When SrYbSi₄N₇ (P6₃mc) is calculated with r2SCAN and HSE06, the band strength A of the most intense IR absorption is 3890 km/mol, the IR intensity summed over all modes is 16319 km/mol and the max. polar LO freq. is 1078 1/cm.